First-principles data

At the MACE-MPA-0 (machine-learned potential) level, TiHf2NbC2 (Pm) shows a formation energy of -0.6 eV/atom.

According to mBEEF, Nb8Sn (Fmmm) (remark: doubtful: it includes the strain energy of another functional's geometry) has a formation energy of -0.1 eV/atom.